Computed values

[PBEsol] AlAu2U [#62], substitutional Zr on the U site, 1 of 8 replaced (remark: not the ground state): unit-cell parameter a = 8.488 Å, b lattice parameter = 6.755 Å, c lattice constant = 5.400 Å, ⟨d⟩ from the doped site to its 13 NNs = 3.121 Å, per-atom volume change ΔV/V0 = -0.939 %